r2SCAN+rVV10 predicts that an inhibitor layer of 1-octanethiol (bound by OctSH + OH* → C8H17S* + H2O) on amorphous Al2O3 with 7.2 OH/nm² (1.11 nm² cell) (remark: this method missed its lab check on layers' densities and losses; one patch of a glass that a learned potential made; the full layer is unfavourable at 200 °C and 100 Pa; the slab has a lower form) has a saturation coverage, until sites run out or further molecules gain over 0.7 eV less than the first of 4.5 molecules per nm².